compound; space group; system; theory; E_vac − E_CBM [eV]
NaAlP2Se6; C2; 2D sheet, 3-layer-thick film; rVV10; 4.41